First-principles data

With PBEsol on HSE06 geometries, we obtain for the Ga_{N} defect in GaN (gallium nitride) (charge 0, spin 1, about C3v symmetry, nucleus: Ga with 3 N at 1.92 to 1.94 Å and 1 Ga at 2.30 Å, 2.3 Å from the atom with the most spin, mean of 3 alike) (remark: the isotropic part lacks core polarization) an A_iso(⁶⁹Ga) of 236 MHz and a ⁶⁹Ga anisotropic hyperfine parameter b (A∥ = a + 2b) of 31.6 MHz.
Calculations on an adatom of Co on free-standing monolayer 2H-MoSe2 with HSE06 (remark: the defect holds the carrier little better than the perfect sheet does; the carrier is lower when delocalised; such values missed their lab check) yield an acceptor ionization energy (0/-) of 2.24 eV, a charge-state transition level (0/-) under the CBM of -0.27 eV and an ε(0/-1) − E_vac of -3.48 eV.
Calculations on one Al atom on a free-standing 1H-WS₂ monolayer with an S tetravacancy, two adjacent sites vacant in both the top and bottom faces with r2SCAN+rVV10 (remark: this method missed its lab check) yield an E_ads at the most favorable site, referenced to the isolated atom, positive for binding of 2.94 eV, a transition-state energy relative to the isolated atom, for passage through the sheet of -1.32 eV, a most favorable site energy measured from bulk aluminum of 0.80 eV, an energy at the through-sheet saddle point with respect to bulk aluminum of 2.41 eV, an energy change from an adatom on the pristine sheet to the most stable site of -1.85 eV and an energy of the penetration transition state referenced to the adatom on the pristine sheet of -0.24 eV.
With RPBE ΔSCF on r2SCAN+rVV10 geometries, we obtain for an N atom (in C2H6N; bonded to 2 C, and to 2 Mo of the surface) of the adsorbed product of the step SiMe3(NMe2) → SiMe3* + NMe2* on bare Mo(110) slab (θ = 0.89 nm⁻²) (remark: not checked against measurements; the product may have lower forms) a shift in nitrogen 1s binding energy, after adding the work function of the surface without adsorbate, from that of N bonded to 2 C and one Si in N,N-dimethyltrimethylsilylamine vapour of -0.76 eV.
Calculations on a free-standing (110) slab of polar orthorhombic (Pca21) ZrO₂ with 7 cation layers (polar axis [001], no adsorbates) with one-shot HSE06 on r2SCAN+rVV10 orbitals and geometries (remark: this method missed its lab check; the k-mesh can miss a band edge) yield a depth of the bulk valence band maximum below the higher of the two surface vacuum levels of 7.00 eV and a bulk-referenced ionization potential on the side with the lower vacuum level of 6.85 eV.
With transition-state theory on ωB97M-V//r2SCAN+rVV10, we obtain for the reaction SiHCl3(g) → SiCl3* + H* (dissociative adsorption; SiCl3 goes to the Si atom and H to the Ge atom) at the two atoms of one dimer (bare Si and bare Ge) on otherwise H-covered Si(001)-2×1 (2.36 nm² cell) (remark: r2SCAN+rVV10 missed its lab check on barriers) a log10 r (r in s⁻¹ per free site), from the gas phase at 1 Torr and 400 °C of -1.2, a log10 r (r in s⁻¹ per free site), from the gas phase at 1 Torr and 600 °C of -0.6, a log10 r (r in s⁻¹ per free site), from the gas phase at 1 Torr and 800 °C of -0.2, a log10 r (r in s⁻¹ per free site), from the gas phase at 1 Torr and 1000 °C of 0.2, a base-10 logarithm of the rate constant (s⁻¹) at 400 °C, with the adsorbed state as the initial state of 6.2 and a base-10 logarithm of the rate constant (s⁻¹) at 600 °C, with the adsorbed state as the initial state of 7.5.
Calculations on the V_{Si}-Sb_{Si} associate in Si (silicon) (charge 0, spin 1/2, about Cs symmetry, nucleus: Si with 4 Si at 2.36 Å, 5.92 Å from the atom with the most spin) with PBEsol on HSE06 geometries (remark: the ground state is unsure) yield a Voronoi atomic spin population ρ of 0.016 electrons.
With CCSD(T)//ωB97X-D3(BJ), we obtain for the gas-phase dissociation SiBr3 → SiBr2 + Br (remark: not checked against measurements) a BDE at 0 K of 2.10 eV.